Computed values

reaction of HfI4 with Si2Cl6 to form Hf(SiCl3)I3 and SiCl3I in the gas phase; transition-state theory with Eckart tunneling on r2SCAN-D4//ωB97X-D3(BJ) (remark: not checked against measurements); log10 of the rate constant in cm³ molecule⁻¹ s⁻¹ (100 °C, high-pressure limit): -45.0; log10 of the rate constant in cm³ molecule⁻¹ s⁻¹ (200 °C, high-pressure limit): -38.8; log10 of the rate constant in cm³ molecule⁻¹ s⁻¹ (300 °C, high-pressure limit): -34.8; log10 of the rate constant in cm³ molecule⁻¹ s⁻¹ (400 °C, high-pressure limit): -31.9
AlN(0001), with NH2 on three in four of the top Al atoms and NH3 on the rest, after replacing 9.0 NH2 per nm² by Br, reaction NH2(surface) + HBr(g) → Br(surface) + NH3(g), 1.00 nm² cell; r2SCAN+rVV10 (remark: not checked against measurements; a rebuilt layer, which a real surface needn't reach; the polar slab has an unscreened field); mean reaction energy (from 6.0 per nm² up to this coverage): 0.10 eV
gaseous Mo(acac)3⁻, triplet, anion of: tris(acetylacetonato)molybdenum; ωB97X-D3(BJ); shortest Mo-O distance (center to ligand): 2.004 Å; longest Mo-O distance (center to ligand): 2.167 Å; smallest O-Mo-O angle: 86 degrees; largest O-Mo-O angle: 178 degrees
iodine transfer from adsorbed SiI2 to the Si-terminated (10-11) surface of hexagonal MoSi2 to form adsorbed SiI; r2SCAN+rVV10//rev-vdW-DF2 (remark: the same calculation in rev-vdW-DF2 missed its lab check); energy of the transition state relative to the gas-phase reactant: -2.86 eV
amorphous GeSe, reaction Ge-Se + HCl → Ge-Cl + H-Se of one molecule with one Ge-Se bond, at one 2.55 Å bond picked for a low transition state, with the attacked Ge bonded to 2 Se, and the leaving Se to 2 Ge at an angle of 107° to the bond; PBE0-D3(BJ) on r2SCAN+rVV10 geometries (remark: the same calculation in r2SCAN+rVV10 missed its lab check on reaction energies; a learned potential made the glass; the attacked bond doesn't fully break); reaction energy (from the free gas and the empty glass, negative if favourable): 0.00 eV
interstitial H near the interface of amorphous Al2O3 on bixbyite In2O3(001), 2.6 Å into the bixbyite In2O3 from interface 2, bonded to 1 O at charge +1, bonded to 1 Al + 1 In at charge -1, Fermi level at the VBM of bixbyite In2O3, against H2 molecules; HISS (remark: one site in one model; not checked against measurements); formation energy (charge +1): -3.35 eV; formation energy (charge 0): 2.73 eV
the gas-phase protolysis SiBr4 + HN(CH3)2 → SiBr3N(CH3)2 + HBr; PBE0-D3(BJ)//ωB97X-D3(BJ); reaction enthalpy at 298 K: 6.0 kJ/mol
amorphous In-Ga-Zn oxide (In:Ga:Zn = 1:2:1), Ga atom (neighbours O at 1.88, 1.89, 1.89, 1.92 and 2.24 Å; nearest metal Zn at 2.92 Å; 2.38 Å from the defect) at interstitial H (charge +1; as a hydroxyl; nearest metals Ga at 2.4 Å, Ga at 2.4 Å, Zn at 2.6 Å, Zn at 2.7 Å and In at 2.8 Å); LAK ΔSCF on r2SCAN geometries (remark: not checked against measurements; a learned potential made the glass; without the cell's charged background, about 0.2 eV higher per unit of positive charge); core-level Ga 2p binding-energy shift (relative to its element's mean in the defect-free film): 0.51 eV
diamond (Fd-3m structure) in which gallium substitutes for 3.12% of the carbon atoms (5.5×10²¹ impurities per cubic centimeter), periodic dopants in the neutral charge state, lattice vectors of the r2SCAN-relaxed undoped host, spin-orbit effects omitted; r2SCAN (remark: not checked against measurements; its carriers are neither clearly free nor bound; the valence band edge is ill-defined); shift on doping of the lowest level into which the valence band edge splits: -1.488 eV; spectral weight of the lowest level into which the valence band edge splits: 29 %; shift on doping of the second-lowest level into which the valence band edge splits: 0.940 eV; spectral weight of the second-lowest level into which the valence band edge splits: 64 %
short-circuited IrAl(001)/wz-Ga0.67Sc0.33N(0001)/IrAl(001) heterostructure with each electrode terminated by its Al plane, 8 cation layers thick, ordered alloy with zigzag minority-cation chains, CsCl-type IrAl strained to match the film, abrupt interfaces, single domain; r2SCAN+rVV10 (remark: not checked against measurements); out-of-plane polarization in the film's middle as a share of the bulk's: 105 %
cubic yttria (#206), Bi incorporated on the Y sublattice, S = 1/2 center of charge +1 and roughly S6 symmetry, on the Y site coordinated by 6 O at 2.28 Å on average; DD-PBE0 on HSE06 geometries (remark: this charge is never the stable one); net spin on all the Bi atoms: 0.18 electrons; net spin on all the O atoms: 0.80 electrons; net spin on all the Y atoms: 0.02 electrons
amorphous phase of In-Ga-Zn-O with 3:2:1 cation stoichiometry, Ga atom (bonded to 4 O; 3.40 Å from the defect) at an O vacancy holding two H (charge +2; as one H on metal and a hydroxyl; the missing O was bonded to 2 In and 1 Ga; nearest metals In at 2.0 Å, In at 2.1 Å, Ga at 2.8 Å, Ga at 3.0 Å and Ga at 3.4 Å); r2SCAN (remark: not checked against measurements; a learned potential made the glass; without the cell's charged background, about 0.2 eV higher per unit of positive charge; with the core hole its sign may differ); initial-state Ga 1s binding-energy shift (relative to its element's mean in the defect-free film): -0.30 eV; initial-state Ga 1s binding-energy shift (relative to the same atom without the defect): -0.21 eV
clean NiAl(110) surface, ordered monolayer of the alcohol C12H26O (R-OH → RO* + ½ H2, R = dodecyl), areal density 4.33 nm⁻², 1-molecule supercell; r2SCAN+rVV10 on rev-vdW-DF2 geometries (remark: not checked against measurements); reaction energy per molecule (from the uncoated surface and the gas, negative if favourable): -1.88 eV; work function of the uncoated surface: 4.86 eV
a 6-atom Au cluster on bare rutile TiO2(110), lowest form found, unreacted with the surface; r2SCAN+rVV10 (remark: this method missed its lab check; depends on the slab's thickness); binding energy per atom against isolated adatoms (positive if bound): 1.53 eV; energy to detach one atom as an isolated adatom: 1.56 eV; energy per atom relative to the bulk metal: 1.25 eV; binding energy per atom against free atoms (positive if bound): 2.57 eV; energy to split into adsorbed clusters of 4 and 2 atoms: 0.73 eV; energy to split into adsorbed clusters of 3 and 3 atoms: 1.61 eV
the reaction ZrCpCl3* + AlH2* → ZrCpCl2* + AlH2Cl* on Al-terminated D023-ZrAl3(110); rev-vdW-DF2 (remark: the barrier may be too low, as DFT didn't follow the whole path); Zr-Cl distance in the transition state (breaking bond): 3.15 Å; Cl-Al distance in the transition state (forming bond): 2.62 Å; magnitude of the transition state's imaginary frequency (rigid slab): 68 cm-1; net Bader charge on the adsorbate in the transition state: -1.62 e; zero-point correction to the forward barrier: 0.01 eV
Br adsorbed on clean W(110), coverage 14.2 nm⁻², reaction HBr(g) → Br(surface) + 1/2 H2(g), periodic surface cell, 0.85 nm² in area; RPBE//r2SCAN+rVV10 (remark: r2SCAN+rVV10 missed its lab check; a rebuilt layer, which a real surface needn't reach); mean reaction energy (from zero up to this coverage): -0.48 eV
gaseous NbF5(NCMe), name: (acetonitrile)pentafluoroniobium; B2GP-PLYP-D3(BJ)//ωB97X-D3(BJ) (remark: not checked against measurements; an electronic state is unsure); vertical ionization energy: 13.90 eV
a-InGaO (In:Ga = 1:5), O atom (bonded to 3 Ga; 3.88 Å from the defect) at interstitial H (charge +1; as a hydroxyl; nearest metals Ga at 2.3 Å, Ga at 2.6 Å, Ga at 2.8 Å, Ga at 2.8 Å and Ga at 2.8 Å); HSE06 on r2SCAN geometries (remark: such values missed their lab check; a learned potential made the glass); quadrupole coupling C_Q of ¹⁷O: 6.16 MHz
bare (0001)-oriented α-Al2O3 substrate, ordered monolayer of the thiol C18H38S (R-SH → RS* + H*, R = octadecyl, H* on a surface anion), areal density 3.41 nm⁻², 2-molecule supercell; optB88-vdW on rev-vdW-DF2 geometries (remark: not checked against measurements); reaction energy per molecule (from the uncoated surface and the gas, negative if favourable): -3.56 eV
germanium, complex of a Sb substitutional and O at an interstitial site, at the measured lattice, charge +1, C1 symmetry, local vibrational mode: the 2nd highest of 2; RPBE; harmonic wavenumber (64-site cell, one k-point): 429 cm-1
hydroxylated m-HfO2(-111) surface (OH coverage: 2.3 nm⁻² terminal, 2.3 nm⁻² bridging), band of the C-H stretch of CH3 bonded to C (mixed with the C-H stretch of CH2 bonded to C and Ga; one mode per cell) at the reacting site after the step O-H* + GaEt3 → O-GaEt2* + C2H6, computational cell 1.3 nm² in area; PBEsol (remark: such values missed their lab check in r2SCAN+rVV10; the product may have lower forms); harmonic wavenumber: 2976 cm-1
tetragonal ruthenium(IV) oxide (#136), S bound to the Ru vacancy, S uptake from H2S with H2 evolution, at a site bordered by 3 O, counting the cost of creating the vacancy by moving one Ru to its elemental phase; RPBE on rescaled r2SCAN geometries (remark: not checked against measurements; run without spin, though r2SCAN would give the crystal moments); solution energy (without zero-point energy): 2.64 eV; solution energy (with zero-point energy from r2SCAN): 2.60 eV
HfZrO4 (Pc), La on Hf's site next to a vacancy of O, polar orthorhombic phase, Hf and Zr in alternate (001) planes, charge +2, spin 1/2, on the O site with 2 Hf and 1 Zr at a mean 2.11 Å, about C1 symmetry, nucleus: Zr with 7 O at 2.05 to 2.23 Å, 3.16 Å from the atom with the most spin; HSE06 (remark: the defect's images may have set the spin's place; the isotropic part is numerically unsure by about 3 MHz; the isotropic part lacks core polarization); principal ⁹¹Zr hyperfine value (smallest in size): 2.97 MHz; principal ⁹¹Zr hyperfine value (middle in size): 3.71 MHz; principal ⁹¹Zr hyperfine value (largest in size): 4.06 MHz
amorphous phase of In-Ga-Zn-O with 5:1:3 cation stoichiometry, In atom (bonded to 5 O; to 4 O without the defect; 3.64 Å from the defect) at an O vacancy (charge 0; the missing O was bonded to 4 In; nearest metals In at 1.8 Å, In at 1.9 Å, In at 1.9 Å, In at 3.6 Å and In at 3.7 Å); r2SCAN (remark: such values missed their lab check, which had only other elements; a learned potential made the glass; the sign means little, as η is near 1); quadrupole coupling C_Q of ¹¹⁵In: 198 MHz; field-gradient asymmetry η: 0.94